Calculated properties

Formula & Space group & Case & Functional & Remark & Result \\
\hline
Pd7Cu5 & C2/m & - & r2SCAN-L & - & mean density of states in a window of roughly ±0.4 eV centred on E_F 1.039 states/eV per atom \\
PbSnSSe & P2_1/m & neutral Pb self-interstitial, 32-atom host supercell, chemical potentials taken from the elemental phases & r2SCAN & doubtful & formation energy 2.11 eV \\
Mg4La5Al & P4/mmm & neutral Mg-on-Al antisite defect, 40-atom supercell & r2SCAN & - & avg. 1NN radial relaxation around the defect (+ outward, − inward) 0.074 Å; maximum change in position of a host atom 0.074 Å \\
TiNbCoSi2 & C2/m & - & PET-OMat-S (machine-learned potential) & - & mean atomic volume 14.0 Å³/atom \\
CsC & Pnma & (010) facet, slab thickness = 9.8 Å & r2SCAN & doubtful: the cells may differ in a second way, such as a distortion that only some of them made, so their differences needn't come from the stated change & ionisation energy 2.89 eV \\
CaYPd4Al2 & P-6m2 & - & PBEsol & - & formation energy -0.85 eV atom⁻¹ \\
Hf2Ni3Cu4 & C2/m & (001) facet, slab thickness = 18.1 Å & HSE06 & - & work function 4.47 eV \\
KAsSeO6 & P312 & (11-20) facet, slab thickness = 4.8 Å & SevenNet-0 (machine-learned potential) & - & E_surf 0.30 J/m² \\